| Crystal | Space group | Theory | Result | expt. |
|---|---|---|---|---|
| tetragonal BaSrNi2Si2 | P4mm, tetragonal | MACE-MPA-0 (machine-learned potential) | Voigt–Reuss–Hill shear modulus 14.78 GPa; Young's modulus (Voigt–Reuss–Hill average) 36.70 GPa; C11 93.65 GPa; C12 -0.73 GPa; C13 17.28 GPa; C33 17.06 GPa | - |
| orthorhombic Cu2HgGeS2Se2 | Fmm2, orthorhombic | PET-OMAD-S (machine-learned potential) | Voigt–Reuss–Hill shear modulus 22.78 GPa; Young's modulus (Voigt–Reuss–Hill average) 61.53 GPa; isotropic Poisson ratio (VRH) 0.350; polycrystalline P-wave velocity 4.012 km/s; polycrystalline transverse sound velocity 1.925 km/s; θD from elastic constants 233.5 K | - |
| monoclinic Be2ZnCdS4 | Pc, monoclinic | SevenNet-0 (machine-learned potential) | Voigt–Reuss–Hill shear modulus 33.64 GPa; Young's modulus (Voigt–Reuss–Hill average) 86.77 GPa; isotropic Poisson ratio (VRH) 0.290; polycrystalline P-wave velocity 5.551 km/s; polycrystalline transverse sound velocity 3.021 km/s; θD from elastic constants 381.1 K | - |
| tetragonal GeSi2 | I-4m2, tetragonal | DFT (r2SCAN) | Voigt–Reuss–Hill shear modulus 66.12 GPa; Young's modulus (Voigt–Reuss–Hill average) 159.0 GPa; C11 185.2 GPa; C12 26.88 GPa; C13 55.77 GPa | - |
| hexagonal PbTe | P6_3/mmc, hexagonal | DFT (r2SCAN) | Voigt–Reuss–Hill shear modulus 21.70 GPa; Young's modulus (Voigt–Reuss–Hill average) 55.42 GPa; C11 57.18 GPa; C12 27.97 GPa; C13 33.07 GPa | PbTe (Fm-3m): shear modulus 22.6 GPa; PbTe (cubic, Fm-3m): Young's modulus 56 GPa (polycrystal, 293 K) |
| orthorhombic Rh2Ni | Immm, orthorhombic | PET-OMAD-S (machine-learned potential) | Voigt–Reuss–Hill shear modulus 131.6 GPa; Young's modulus (Voigt–Reuss–Hill average) 337.4 GPa; isotropic Poisson ratio (VRH) 0.282; polycrystalline P-wave velocity 6.091 km/s; polycrystalline transverse sound velocity 3.355 km/s; θD from elastic constants 479.3 K | - |
| orthorhombic YAlO3 | Pmc2_1, orthorhombic | PET-OMat-S (machine-learned potential) | Voigt–Reuss–Hill shear modulus 81.75 GPa; Young's modulus (Voigt–Reuss–Hill average) 207.0 GPa; isotropic Poisson ratio (VRH) 0.266; polycrystalline P-wave velocity 7.284 km/s; polycrystalline transverse sound velocity 4.114 km/s; θD from elastic constants 607.6 K | YAlO3 (perovskite structure, Pnma): longitudinal speed of sound 8.12 km/s (polycrystal), transverse speed of sound 4.57 km/s (polycrystal) |
| trigonal MgAs2O6 | P-31m, trigonal | PET-OMAD-S (machine-learned potential) | Voigt–Reuss–Hill shear modulus 81.35 GPa; Young's modulus (Voigt–Reuss–Hill average) 204.0 GPa; C11 337.0 GPa; C12 132.2 GPa; C13 52.60 GPa; C33 182.6 GPa | - |
| tetragonal TiNb2Al2 | P4/mbm, tetragonal | MACE-MPA-0 (machine-learned potential) | Voigt–Reuss–Hill shear modulus 82.74 GPa; Young's modulus (Voigt–Reuss–Hill average) 215.8 GPa; C11 285.6 GPa; C12 112.6 GPa; C13 156.6 GPa; C33 228.3 GPa | - |
| trigonal RbAlGeBr6 | P312, trigonal | DFT (PBEsol) | Voigt–Reuss–Hill shear modulus 5.09 GPa; Young's modulus (Voigt–Reuss–Hill average) 13.65 GPa; C11 27.69 GPa; C12 16.60 GPa; C13 9.71 GPa | - |
| rhombohedral SrBi2ZrO6 | R3, rhombohedral | DFT (PBEsol) | Voigt–Reuss–Hill shear modulus 18.97 GPa; Young's modulus (Voigt–Reuss–Hill average) 53.11 GPa; C11 145.7 GPa; C12 119.8 GPa; C13 55.04 GPa | - |
| tetragonal IrAlCu2 | P4mm, tetragonal | PET-OMat-S (machine-learned potential) | Voigt–Reuss–Hill shear modulus 69.01 GPa; Young's modulus (Voigt–Reuss–Hill average) 182.4 GPa; C11 210.7 GPa; C12 154.6 GPa; C13 140.2 GPa; C33 245.1 GPa | - |
| rhombohedral CdSnBr6 | R-3, rhombohedral | SevenNet-l3i5 (machine-learned potential) | Voigt–Reuss–Hill shear modulus 8.20 GPa; Young's modulus (Voigt–Reuss–Hill average) 21.27 GPa; C11 23.35 GPa; C12 8.94 GPa; C13 15.91 GPa; C33 41.81 GPa | - |
| orthorhombic Ta2HfC3 | Immm, orthorhombic | MACE-MPA-0 (machine-learned potential) | Voigt–Reuss–Hill shear modulus 231.2 GPa; Young's modulus (Voigt–Reuss–Hill average) 568.7 GPa; isotropic Poisson ratio (VRH) 0.230; polycrystalline P-wave velocity 6.904 km/s; polycrystalline transverse sound velocity 4.088 km/s; θD from elastic constants 596.7 K | - |
| monoclinic Zn3SbI3 | Pm, monoclinic | PET-OMAD-S (machine-learned potential) | Voigt–Reuss–Hill shear modulus 11.62 GPa; Young's modulus (Voigt–Reuss–Hill average) 29.09 GPa; isotropic Poisson ratio (VRH) 0.251; polycrystalline P-wave velocity 2.645 km/s; polycrystalline transverse sound velocity 1.524 km/s; θD from elastic constants 156.9 K | - |
| trigonal Sn2Sb2Te5 | P-3m1, trigonal | DFT-LDA | Voigt–Reuss–Hill shear modulus 27.90 GPa; Young's modulus (Voigt–Reuss–Hill average) 68.91 GPa; C11 85.81 GPa; C12 21.93 GPa; C13 30.41 GPa; C33 56.85 GPa | - |
| triclinic InGaAlBAs3N | P1, triclinic | DFT (PBEsol) | Voigt–Reuss–Hill shear modulus 48.31 GPa; Young's modulus (Voigt–Reuss–Hill average) 123.5 GPa; largest normal-mode wavenumber at the simulation cell's Brillouin-zone center 849.0 cm⁻¹; alloy formation enthalpy from the I-4 parent compounds InGaAlBAs4 and InGaAlBN4 94.43 meV atom⁻¹; isotropic Poisson ratio (VRH) 0.279; polycrystalline P-wave velocity 5.430 km/s | - |
| monoclinic Cs2KInCl4 | P2/m, monoclinic | PET-OMAD-S (machine-learned potential) | Voigt–Reuss–Hill shear modulus 7.14 GPa; Young's modulus (Voigt–Reuss–Hill average) 18.57 GPa; largest normal-mode wavenumber at the simulation cell's Brillouin-zone center 141.8 cm⁻¹; isotropic Poisson ratio (VRH) 0.301; polycrystalline P-wave velocity 2.760 km/s; polycrystalline transverse sound velocity 1.472 km/s | - |
| cubic Ca3MgTe4 | P-43m, cubic | DFT (PBEsol) | Voigt–Reuss–Hill shear modulus 3.91 GPa; Young's modulus (Voigt–Reuss–Hill average) 11.22 GPa; largest normal-mode wavenumber at the simulation cell's Brillouin-zone center 229.5 cm⁻¹; alloy formation enthalpy from the F-43m parent compounds MgTe and CaTe 16.58 meV atom⁻¹; isotropic Poisson ratio (VRH) 0.435; polycrystalline P-wave velocity 3.186 km/s | - |
| SrSn3Se4 | Pm-3m | DFT-LDA | Voigt–Reuss–Hill shear modulus 28.49 GPa; Young's modulus (Voigt–Reuss–Hill average) 73.54 GPa; largest normal-mode wavenumber at the simulation cell's Brillouin-zone center 187.9 cm⁻¹; isotropic Poisson ratio (VRH) 0.291; polycrystalline P-wave velocity 4.034 km/s; polycrystalline transverse sound velocity 2.191 km/s | - |
| monoclinic Ba4Mg2BiAsSb2 | Pm, monoclinic | PET-MAD-S 1.6 (machine-learned potential) | Voigt–Reuss–Hill shear modulus 12.69 GPa; Young's modulus (Voigt–Reuss–Hill average) 32.67 GPa; isotropic Poisson ratio (VRH) 0.287; polycrystalline P-wave velocity 2.906 km/s; polycrystalline transverse sound velocity 1.587 km/s; θD from elastic constants 158.0 K | - |
| orthorhombic IrNi5 | Cmmm, orthorhombic | SevenNet-l3i5 (machine-learned potential) | Voigt–Reuss–Hill shear modulus 91.86 GPa; Young's modulus (Voigt–Reuss–Hill average) 244.7 GPa; isotropic Poisson ratio (VRH) 0.332; polycrystalline P-wave velocity 5.567 km/s; polycrystalline transverse sound velocity 2.791 km/s; θD from elastic constants 414.1 K | - |
| orthorhombic Al5NP4 | Imm2, orthorhombic | GFN1-xTB (tight binding) | Voigt–Reuss–Hill shear modulus 37.58 GPa; Young's modulus (Voigt–Reuss–Hill average) 95.97 GPa; isotropic Poisson ratio (VRH) 0.277; Vickers hardness HV from an empirical formula 5.674 GPa; polycrystalline P-wave velocity 7.248 km/s; polycrystalline transverse sound velocity 4.025 km/s | - |
| hexagonal WAs2 | P6_3/mmc, hexagonal | hybrid DFT (HSE06) | Voigt–Reuss–Hill shear modulus 61.95 GPa; Young's modulus (Voigt–Reuss–Hill average) 160.1 GPa; C11 170.4 GPa; C12 83.14 GPa; C13 89.56 GPa; C33 349.4 GPa | - |
| Hf3Zn | P4/mmm | PET-OMat-S (machine-learned potential) | Voigt–Reuss–Hill shear modulus 54.37 GPa; Young's modulus (Voigt–Reuss–Hill average) 139.2 GPa; C11 178.8 GPa; C12 54.77 GPa; C13 85.29 GPa; C33 140.6 GPa | - |
| tetragonal YScGe | P4/nmm, tetragonal | PET-OMat-S (machine-learned potential) | Voigt–Reuss–Hill shear modulus 44.21 GPa; Young's modulus (Voigt–Reuss–Hill average) 109.0 GPa; C11 110.3 GPa; C12 47.64 GPa; C13 38.50 GPa; C33 144.8 GPa | - |
| monoclinic Ag2HgSnS3Se | Cm, monoclinic | BEEF-vdW | Voigt–Reuss–Hill shear modulus 12.32 GPa; Young's modulus (Voigt–Reuss–Hill average) 33.62 GPa; isotropic Poisson ratio (VRH) 0.365; polycrystalline P-wave velocity 3.263 km/s; polycrystalline transverse sound velocity 1.505 km/s; θD from elastic constants 168.0 K | - |
| trigonal Mg2HgSSe2 | P3m1, trigonal | SevenNet-0 (machine-learned potential) | Voigt–Reuss–Hill shear modulus 12.40 GPa; Young's modulus (Voigt–Reuss–Hill average) 33.99 GPa; C11 65.81 GPa; C12 34.39 GPa; C13 29.82 GPa; C33 74.74 GPa | - |
| CsNa2SbSe2S2 | Fmm2 | PET-OMat-S (machine-learned potential) | Voigt–Reuss–Hill shear modulus 7.50 GPa; Young's modulus (Voigt–Reuss–Hill average) 19.41 GPa; largest normal-mode wavenumber at the simulation cell's Brillouin-zone center 355.4 cm⁻¹; alloy formation enthalpy from the I-42m parent compounds CsNa2SbSe4 and CsNa2SbS4 1.943 meV atom⁻¹; isotropic Poisson ratio (VRH) 0.293; polycrystalline P-wave velocity 2.787 km/s | - |
| TiVNi2Si4 | P4/mmm | PET-OMat-S (machine-learned potential) | Voigt–Reuss–Hill shear modulus 48.80 GPa; Young's modulus (Voigt–Reuss–Hill average) 132.4 GPa; C11 189.3 GPa; C12 151.3 GPa; C13 116.2 GPa; C33 234.5 GPa | - |
| tetragonal Rb5NaS2Te | P4/mmm, tetragonal | SevenNet-l3i5 (machine-learned potential) | Voigt–Reuss–Hill shear modulus 4.78 GPa; Young's modulus (Voigt–Reuss–Hill average) 12.90 GPa; C11 25.63 GPa; C12 6.48 GPa; C13 9.92 GPa; C33 25.46 GPa | - |
| monoclinic RbLiCdO2 | C2/m, monoclinic | DFT (PBEsol) | Voigt–Reuss–Hill shear modulus 16.94 GPa; Young's modulus (Voigt–Reuss–Hill average) 45.80 GPa; isotropic Poisson ratio (VRH) 0.351; polycrystalline P-wave velocity 3.881 km/s; polycrystalline transverse sound velocity 1.857 km/s | - |